Computed values

| compound | case | theory | remark | result |
|---|---|---|---|---|
| 4H-SiC | Mg_Si–O_i, 4H polytype, charge 0, Cs symmetry, local vibrational mode: the only one, mainly a stretch of C-O | r2SCAN | - | share of the mode's kinetic energy (on a C 1.32 Å from the defect's O) 0.55; share of the mode's kinetic energy (on the defect's O) 0.43; angle of the motion from the c axis (for the defect's O) 33 degrees |
| Si | H_i, charge -1, C3v symmetry, local vibrational mode: the highest of 2, mainly a stretch of Si-H | r2SCAN | may depend on the cell's size and k-points | share of the mode's kinetic energy (on the defect's H) 0.98; angle of the motion from a ⟨111⟩ direction (for the defect's H) 0 degrees |